{"compound": "half-Heusler TiNiSb", "method": "DFT-r2SCAN", "near-Fermi-level density of states (DOS, window half-width ≈ 0.2 eV) [states/eV per atom]": 1.011, "Fermi-surface average of v_F [10⁵ m/s]": 2.600}